First-principles data

TlIBr₄ in C2/c, monoclinic by r2SCAN+rVV10 shifted to the HSE06 gap -> calculated offset of the absorption onset above the band gap 0.24 eV, photon energy at which the direct absorption coefficient reaches 10 μm⁻¹ 2.24 eV, direct contribution to the absorption coefficient at 589 nm 3.9 per μm, η_max of an ideal 0.5 μm thick solar cell (direct transitions only) 20.4 %